Computed values

IrRhTi2 (space group Cmcm) by DFT-r2SCAN => EFG asymmetry parameter η at the Rh site 0.12, EFG V_zz (Ir) -9.89 ×10²¹ V/m², EFG asymmetry parameter η at the Ir site 0.91, magnitude of the Ir quadrupole coupling constant 195 MHz, position of the highest-frequency peak in the iridium NQR spectrum 110 MHz
ZnSrBa4 (space group P4/mmm) by DFT-r2SCAN => EFG asymmetry parameter η at the Sr site 0.00, EFG asymmetry parameter η at the Zn site 0.00
Bi4Au2Ba (space group P4_2/mnm) by r2SCAN+rVV10 => EFG asymmetry parameter η at the Ba site 0.23, EFG V_zz (Au) -1.40 ×10²¹ V/m², EFG asymmetry parameter η at the Au site 0.90
RhPt6Au (space group C2/m) by DFT-r2SCAN => EFG asymmetry parameter η at the Rh site 0.03, EFG V_zz (Au) 0.83 ×10²¹ V/m², EFG asymmetry parameter η at the Au site 0.73, magnitude of the Au quadrupole coupling constant 11.0 MHz, position of the highest-frequency peak in the gold NQR spectrum 5.96 MHz
IrRuV2 (space group Amm2) by DFT-r2SCAN => EFG asymmetry parameter η at the Ru site 0.63, EFG V_zz (Ir) -4.09 ×10²¹ V/m², EFG asymmetry parameter η at the Ir site 0.96
Ir3Cu (space group C2/m) by DFT-r2SCAN => EFG asymmetry parameter η at the Cu site 0.01
IrAgLi2F8 (space group Cmmm) by DFT-r2SCAN => EFG asymmetry parameter η at the Li site 0.02, EFG asymmetry parameter η at the Ag site 0.26
BaCaLa2Pt (space group P4/mmm) by DFT-r2SCAN => EFG asymmetry parameter η at the La site 0.23
PtSrGeSi (space group Cmcm) by DFT-r2SCAN => EFG asymmetry parameter η at the Ge site 0.36
Ir4RhFe (space group Pmmm) by DFT-r2SCAN => EFG asymmetry parameter η at the Fe site 0.36
Al2Ir2NiVTi2 (space group P-4m2) by DFT-r2SCAN => EFG asymmetry parameter η at the Ni site 0.60
HgTl3Na3Cl8 (space group R-3m) by r2SCAN+rVV10 => EFG asymmetry parameter η at the Tl site 0.21
Ta2AgSe2S4 (space group C2/m) by r2SCAN+rVV10 => EFG asymmetry parameter η at the Se site 0.85
Pt5RhB3 (space group C2/m) by DFT-r2SCAN => EFG asymmetry parameter η at the Rh site 0.88
Al2Pt3Ni3 (space group Pmmm) by DFT-r2SCAN => EFG asymmetry parameter η at the Al site 0.17
IrRh2Co (space group I4/mmm) by DFT-r2SCAN => EFG asymmetry parameter η at the Co site 0.16, EFG asymmetry parameter η at the Rh site 0.19
IrNi14Mg (space group Amm2) by DFT-r2SCAN => EFG asymmetry parameter η at the Mg site 0.00, EFG V_zz (Ir) 4.01 ×10²¹ V/m², EFG asymmetry parameter η at the Ir site 0.82
In2Pt9Ni (space group P4/mmm) by DFT-r2SCAN => EFG asymmetry parameter η at the Ni site 0.06
Ni2Ba2Si (space group R-3m) by r2SCAN+rVV10 => EFG asymmetry parameter η at the Ba site 0.00, EFG asymmetry parameter η at the Si site 0.00
Zn4AuCuNi2 (space group R-3m) by DFT-r2SCAN => EFG asymmetry parameter η at the Au site 0.00, magnitude of the Au quadrupole coupling constant 7.43 MHz, position of the highest-frequency peak in the gold NQR spectrum 3.71 MHz
Rb2IrBr2Cl4 (space group I4/mmm) by r2SCAN+rVV10 => EFG asymmetry parameter η at the Rb site 0.00, EFG V_zz (Ir) 17.1 ×10²¹ V/m², EFG asymmetry parameter η at the Ir site 0.00
Ir5Fe (space group Cmmm) by DFT-r2SCAN => EFG asymmetry parameter η at the Fe site 0.63
PtRhNiV (space group I-4m2) by DFT-r2SCAN => EFG asymmetry parameter η at the Rh site 0.13, EFG V_zz (Pt) 7.52 ×10²¹ V/m², EFG asymmetry parameter η at the Pt site 0.05
IrMnSi (space group P-62m) by DFT-r2SCAN => EFG asymmetry parameter η at the Mn site 0.49, EFG V_zz (Ir) 9.21 ×10²¹ V/m², EFG asymmetry parameter η at the Ir site 0.62